Within GGA-PBEsol, YRuO3 in Pnma (+1.6% biaxial strain in the (010) plane) is found to have a longest Ru–neighbour distance in the first coordination sphere of 2.082 Å and an out-of-plane strain ε_⊥ for the (010) orientation of -1.515 %.